{"compound": "AuCAs", "space_group": "P63mc", "method": "r²SCAN+rVV10", "atomic volume [Å^3/atom]": 14.9}
{"compound": "Al3CrC3", "space_group": "R3m, #160", "method": "DFT (PBEsol)", "remark": "the magnetic order is undecided", "largest atom-resolved magnetic moment [μB]": 1.59, "μ0M [T]": 0.00, "absolute spin polarisation at the Fermi level [%]": 0.00, "energy gain of the FM state over the most stable alternative spin configuration [meV per magnetic atom]": -2}
{"compound": "LiCo2O4", "space_group": "C2/c", "method": "r²SCAN+U", "shear modulus G [GPa]": 81, "Young modulus [GPa]": 209}
{"compound": "SnPdCo", "space_group": "P4/nmm, #129", "system": "double counting: fixed, bands: pbesol, kelvin: 600", "method": "PBEsol+DMFT at 600 K with a fixed double counting", "spectral weight on magnetic ions normalised to the total at the poorer edge of the DMFT energy gap, assigned 0 if there is no gap or a broad band sets it [%]": 0.00}
{"compound": "HgGe2Bi2", "space_group": "C2/m, #12", "method": "r²SCAN+rVV10", "formation enthalpy [eV/atom]": 0.05}
{"compound": "Cu5TeS4", "space_group": "R3m, #160", "method": "r²SCAN+rVV10", "density ρ [g/cm^3]": 5.25, "energy relative to competing phases [meV per atom]": 29, "cohesive energy [eV/atom]": 3.77, "N(EF) [per eV per atom]": 0.42}
{"compound": "Mn2Al9", "space_group": "P21/c", "method": "DFT (r2SCAN)", "atomic volume [Å^3/atom]": 15.4}
{"compound": "LiGd4H3Cl8", "space_group": "Pm", "method": "DFT (r2SCAN)", "shear modulus G [GPa]": 18, "Young modulus [GPa]": 45}
{"compound": "CdTe", "space_group": "Pbca, #61", "method": "HSEsol", "calculated band gap Eg [eV]": 1.65, "lab value": "CdTe (phase not stated): band gap = 1.5 eV (rounded value)"}
{"compound": "Al2MoTi3", "space_group": "P4/mmm, #123", "method": "the RPA on the bulk modulus (on r²SCAN's orbitals)", "RPA bulk modulus [GPa]": 129}
{"compound": "Nb2Fe", "space_group": "I4/mmm", "system": "(213) surface", "method": "DFT (PBEsol)", "E_surf [J/m²]": 2.63}
{"compound": "MnV3C2", "space_group": "Pc, #7", "method": "DFT (r2SCAN)", "formation enthalpy [eV/atom]": -0.42}